the dissociation of adsorbed SiH2F2 into adsorbed SiH2F and F on the Si/Ti-terminated Ti5Si3(0001) surface was studied in harmonic transition-state theory on RPBE//rev-vdW-DF2 (remark: the program warned about an electronic state; the barrier may be too low, as DFT didn't follow the whole path), where its log₁₀ of the forward rate constant kf (s⁻¹) at 200 °C equals 10.5, its log₁₀ of the forward rate constant kf (s⁻¹) at 300 °C equals 11.0, its log₁₀ of the forward rate constant kf (s⁻¹) at 400 °C equals 11.4, its 300 °C reverse rate constant per site at unit coverages, log10(k/s⁻¹) equals 3.4 and its log10 γ at 300 °C, γ = reaction probability per gas-surface collision equals 0.0.
the MoI4(a) + H(a) → MoI3(a) + HI(a) reaction on the Si-terminated (10-11) slab of hexagonal MoSi2 was studied in harmonic transition-state theory on RPBE//rev-vdW-DF2 (remark: the surface itself rearranges; the path's real top is probably higher; only an estimate, as no saddle converged; further bonds break past the saddle), where its log10(kf/s⁻¹) at 200 °C, per site at unit coverages equals 5.8, its log10(kf/s⁻¹) at 300 °C, per site at unit coverages equals 7.2, its log10(kf/s⁻¹) at 400 °C, per site at unit coverages equals 8.3 and its 300 °C reverse rate constant per site at unit coverages, log10(k/s⁻¹) equals 12.6.
Within harmonic transition-state theory on RPBE//rev-vdW-DF2, the reaction Ru(C6H6)(chd)* → Ru(C6H6)* + chd* on Al-terminated RuAl(100) precovered with 1.9 CH3CH(CH2)CH3 per nm² (1.61 nm² cell, chd: 1,3-cyclohexadiene) (remark: no saddle, and the path may rise further; may be too fast, as any rise to the separated fragments isn't counted; the reactant is unbound in this method, so this means little) is found to have a log₁₀ of the forward rate constant kf (s⁻¹) at 200 °C of -25.2, a log₁₀ of the forward rate constant kf (s⁻¹) at 300 °C of -18.6 and a log₁₀ of the forward rate constant kf (s⁻¹) at 400 °C of -13.9.
the dissociation step *HCOOH → *HCO + *OH on F/Mo(321) with 10.8 F atoms per nm² already on the surface (1.11 nm² surface supercell) was studied in harmonic transition-state theory on rev-vdW-DF2 (remark: this method missed its lab check on clean surfaces' barriers), where its log₁₀ of the forward rate constant kf (s⁻¹) at 200 °C equals 8.3, its log₁₀ of the forward rate constant kf (s⁻¹) at 300 °C equals 8.9 and its log₁₀ of the forward rate constant kf (s⁻¹) at 400 °C equals 9.4.
Al(C2H5)2Cl(ads) → Al(C2H5)Cl(ads) + C2H5(ads) on η2-phase CuAl(001), Al/Cu-terminated, Miller indices referred to axes b < c < a was studied in harmonic transition-state theory on rev-vdW-DF2 (remark: this method missed its lab check on barriers; no saddle was found on the path), where its log₁₀ of the forward rate constant kf (s⁻¹) at 200 °C equals 12.1, its log₁₀ of the forward rate constant kf (s⁻¹) at 300 °C equals 12.5, its log₁₀ of the forward rate constant kf (s⁻¹) at 400 °C equals 12.7, its 300 °C reverse rate constant per site at unit coverages, log10(k/s⁻¹) equals 10.1 and its log10 γ at 300 °C, γ = reaction probability per gas-surface collision equals 0.0.
Within harmonic transition-state theory on optB88-vdW//rev-vdW-DF2, the reaction Ru(cymene)(chd)* → Ru(cymene)* + chd* on Ru(10-15) precovered with 5.9 CO per nm² (1.69 nm² cell, chd: 1,3-cyclohexadiene, cymene: p-cymene) (remark: the same calculation in rev-vdW-DF2 missed its lab check on clean surfaces' barriers; an adsorbate's ring lies on the surface, and has nearly left its metal; may be too fast, as any rise to the separated fragments isn't counted) is found to have a log₁₀ of the forward rate constant kf (s⁻¹) at 200 °C of 6.8, a log₁₀ of the forward rate constant kf (s⁻¹) at 300 °C of 8.0 and a log₁₀ of the forward rate constant kf (s⁻¹) at 400 °C of 8.8.
Within harmonic transition-state theory on RPBE//rev-vdW-DF2, the reaction NiCp(NO)* → Ni(Cp)* + NO* on Si-terminated NiSi2(111) precovered with 15.6 Ni per nm² (1.15 nm² surface supercell) (remark: may be too fast, as any rise to the separated fragments isn't counted) is found to have a log₁₀ of the forward rate constant kf (s⁻¹) at 200 °C of 4.3, a log₁₀ of the forward rate constant kf (s⁻¹) at 300 °C of 5.8, a log₁₀ of the forward rate constant kf (s⁻¹) at 400 °C of 6.9 and a log10 γ at 300 °C, γ = reaction probability per gas-surface collision of -3.8.
the reaction Rh(EtCp)(cod)* → Rh(cyclo[C(CHCH3)CHCHCHCH])(cod)* + H* on Rh(211) precovered with 7.9 O per nm² (1.78 nm² cell, cod: 1,5-cyclooctadiene) was studied in harmonic transition-state theory on optB88-vdW//rev-vdW-DF2 (remark: the same calculation in rev-vdW-DF2 missed its lab check on clean surfaces' barriers; the barrier may be too high, as the path starts above the reactants' lowest state; the surface itself rearranges; the layer rearranges into a higher form than its reference, and a lower one may exist; may be too fast, as any rise to the separated fragments isn't counted), where its log₁₀ of the forward rate constant kf (s⁻¹) at 200 °C equals -2.3, its log₁₀ of the forward rate constant kf (s⁻¹) at 300 °C equals 0.3 and its log₁₀ of the forward rate constant kf (s⁻¹) at 400 °C equals 2.2.
Within harmonic transition-state theory on optB88-vdW//rev-vdW-DF2, the reaction Ir(MeCp)(cod)* → Ir(cod)* + (MeCp)* on Ir(211) precovered with 1.1 (MeCp) per nm² (1.82 nm² cell, cod: 1,5-cyclooctadiene) (remark: the same calculation in rev-vdW-DF2 missed its lab check on clean surfaces' barriers; an adsorbate's ring lies on the surface, and has nearly left its metal; may be too fast, as any rise to the separated fragments isn't counted) is found to have a log₁₀ of the forward rate constant kf (s⁻¹) at 200 °C of 10.2, a log₁₀ of the forward rate constant kf (s⁻¹) at 300 °C of 10.6 and a log₁₀ of the forward rate constant kf (s⁻¹) at 400 °C of 11.0.
the reaction Ni(iPr-amd)2* → Ni(CH3CH(CH3)NC(CH3)NC(CH3)CH3)(iPr-amd)* + H* on Al/Ni-terminated NiAl(110) precovered with 21.9 Ni per nm² (1.64 nm² cell, iPr-amd: N,N'-diisopropylacetamidinate) was studied in harmonic transition-state theory on rev-vdW-DF2 (remark: this method missed its lab check on clean surfaces' barriers; the program warned about an electronic state; may be too fast, as any rise to the separated fragments isn't counted), where its log₁₀ of the forward rate constant kf (s⁻¹) at 200 °C equals 2.1, its log₁₀ of the forward rate constant kf (s⁻¹) at 300 °C equals 4.0 and its log₁₀ of the forward rate constant kf (s⁻¹) at 400 °C equals 5.3.
Within harmonic transition-state theory on RPBE//rev-vdW-DF2, the reaction Al(N(CH3)2)* + H* → Al* + HN(CH3)2* on Al-terminated D023-ZrAl3(110) (remark: the saddle is only one stage's, and another may be higher; DFT didn't follow the whole path) is found to have a log10(kf/s⁻¹) at 200 °C, per site at unit coverages of -0.4, a log10(kf/s⁻¹) at 300 °C, per site at unit coverages of 2.2, a log10(kf/s⁻¹) at 400 °C, per site at unit coverages of 4.1 and a 300 °C reverse rate constant per site at unit coverages, log10(k/s⁻¹) of 1.6.
Within harmonic transition-state theory on optB88-vdW//rev-vdW-DF2, the dissociation of adsorbed SiI2N(CH3)2 to adsorbed SiIN(CH3)2 and I on Sc/Si-terminated ScSi(010) (unit cell with c < a < b) (remark: the same calculation in rev-vdW-DF2 missed its lab check on barriers; the saddle is mainly another motion than the bond's breaking; a reactant or product has no intact minimum) is found to have a log₁₀ of the forward rate constant kf (s⁻¹) at 200 °C of 11.6, a log₁₀ of the forward rate constant kf (s⁻¹) at 300 °C of 11.7 and a log₁₀ of the forward rate constant kf (s⁻¹) at 400 °C of 11.8.